According to GGA-PBEsol, PbCdSSe (space group R3m) has a mean electron effective mass of 0.21 electron masses.
At the PET-OMat-S (machine-learned potential) level, ordered Ni3Ga0.5Al0.5 (space group P4/mmm, No. 123) (under biaxial strain of -3% in the (001) plane) shows an energy relative to the unstrained cell of 15.16 meV/atom and a mean in-plane stress, positive in tension of -7.747 GPa.
At the r²SCAN level, Mo3 Ta1 (space group Pm-3m, No. 221) shows a density of states within about 0.2 eV of the Fermi level of 1.414 states/eV per atom and a mean Fermi velocity of 3.384 10⁵ m/s.
At the rVV10 level, Mg1 Ni1 S2 (space group Fd-3m, No. 227) (same cell size and shape as MnNiS2) (remark: doubtful) shows a largest spin moment on one atom of 0.723 μB.
According to GGA-PBEsol, Co2 Rh1 Ta1 (space group P4/mmm, No. 123) ((100) in-plane biaxial strain of +1.5%, no out-of-plane cell relaxation) has a density of states within about 0.2 eV of the Fermi level of 0.898 states/eV per atom, a mean Fermi velocity of 2.921 10⁵ m/s, an energy relative to the unstrained cell of 10.15 meV/atom and a mean in-plane stress, positive in tension of 8.578 GPa.
At the rVV10 level, Pt1 Se4 Sn1 (space group P-3m1, No. 164) (under biaxial strain of +1.5% in the (0001) plane) shows a lattice constant a of 3.940 Å, a lattice constant c of 10.87 Å, a density of 7.156 g/cm³, a mean distance to the nearest neighbour of 2.695 Å, a shortest distance from Sn to its first shell of neighbours of 2.791 Å and a longest distance from Sn to its first shell of neighbours of 2.791 Å.
At the PET-OMat-S (machine-learned potential) level, ZrSi5C5Sn (space group P3) shows a formation energy of 0.31 eV per atom.
At the GGA-PBEsol level, ordered LiTa0.5Nb0.5O3 (space group R-3, No. 148) shows a bulk modulus of 149 GPa.
According to MACE-MPA-0 (machine-learned potential), ordered Zr0.5Ti0.5H2 (space group C2/m, No. 12) (remark: doubtful) has a volume of 8.3 Å³ per atom.
At the PBE+D3(BJ) level, ordered In0.6Al0.4As0.6Sb0.4 (space group R3m, No. 160) shows a volume of 29.1 Å³ per atom.
According to rSCAN, Ta2S5 (space group C2/m) (remark: doubtful: the gap is so narrow that the bands may be crossed or inverted) has a calculated smallest direct gap of 0.363 eV.
According to LDA, ordered Mg0.5Zn0.5F2 (space group Cmmm, No. 65) (uniaxial strain ε = +1.6% along [010]) has a lattice constant a of 6.477 Å, a lattice constant b of 6.610 Å, a lattice constant c of 3.028 Å, a density of 4.245 g/cm³, a mean distance to the nearest neighbour of 1.975 Å and a shortest distance from Mg to its first shell of neighbours of 1.969 Å.